Computed values

Sn3P4 in P-43m, +1.6% biaxial strain in the (111) plane, other dimensions held / GGA-PBEsol / hole effective mass (harmonic mean over directions) 0.392 mₑ / median optical transition energy E_med 3.041 eV / E_strain 3.813 meV per atom / mean in-plane stress (negative in compression) 1.681 GPa
Sn2H2Cl4 in #14 / r2SCAN+rVV10 / length of lattice vector a 7.531 Å / cell parameter along the b axis 6.189 Å / unit-cell edge length c 8.812 Å / ρ 3.220 g/cm^3 / nearest-neighbor distance averaged over all atoms 2.022 Å / β (conventional cell) 106.8 deg
Pt-Ni-Ag-Co compound Pt2NiAgCo8 in #10 / EAM (force field) / mean atomic volume 12.1 Å³ per atom
RuAgF6 (ruthenium silver fluoride) in #148, ε_[0001] = +2.4%, uniaxial / HLE17 / net magnetization 0.38 Bohr magnetons per atom
VMo2S4 (vanadium molybdenum sulfide) in #12, ε_[001] = -1.2%, uniaxial / r²SCAN / average DOS within approximately ±0.2 eV of the Fermi level 0.337 states/eV per atom / spin polarization near E_F 26.07 % / highest spin moment of any atom 1.931 μ_B
NiIrCu6 in P4/mmm / r²SCAN / ρ 11.15 g/cm^3 / nearest-neighbor distance averaged over all atoms 2.522 Å / length of lattice vector a 5.159 Å / unit-cell edge length c 3.536 Å / mean bond length between the Ir site and its 12 nearest neighbours 2.578 Å
LaPd6Sb (lanthanum palladium antimonide) in #123 / WC / computed E_gap 0.00 eV
Sn2Si4C3Ge3 in Pmm2, -2% biaxial strain in the (010) plane / GGA-PBEsol / average DOS within approximately ±0.4 eV of the Fermi level 0.105 states/eV per atom / E_strain 8.137 meV per atom / mean in-plane stress (negative in compression) -3.534 GPa